Simulation summary

r2SCAN+rVV10 run on beta-Si3N4 (0001) (clean surface), surface Si atom (bonded to 3 N, and to Co of the adsorbate; 0.2 Å below the adsorbate-free surface's top heavy atom) beside intact adsorbed CoCp(CO)2, 0.67 nm⁻² coverage (remark: the surface is metastable, as it has a lower form) finished: shortest Si–N bond = 1.75 Å, longest Si–N bond length = 1.80 Å, d(Si–Co_ads) = 2.19 Å